Computed values

According to r2SCAN meta-GGA, BaSrNi₂P₂ (space group P3̄m1) has a mean atomic volume of 21 Å³ per atom. According to HSE06+D3, Na₃O(CN) (space group P4mm) has a calculated band gap of 4.3 eV. According to r2SCAN, of the electrons alone, BeB₂S₄ (space group Pna2₁) has an index of refraction of 2.453 and a double refraction of 0.070. According to r2SCAN+rVV10, HgTl3Bi (space group Imm2) has a total magnetic moment per atom of 0.0 μB per atom. According to r2SCAN+rVV10, Ba₂SrI₆ (space group I4/mmm) has a total magnetic moment per atom of 0.0 μB per atom. According to r2SCAN meta-GGA, Ca₃Al₂N₄ (space group P2₁/c) has a calculated Kane energy parameter of the lowest vertical band-to-band transition of 0.69 eV. At the r2SCAN meta-GGA level, Na₃SbS₄ (sodium thioantimonate) (space group I4̄3m) shows a r2SCAN-calculated ε_inf of 4.37. According to HSE06 hybrid DFT, BaPb₃Cl₈ (space group Pm) has a calculated Eg^dir of 4.80 eV.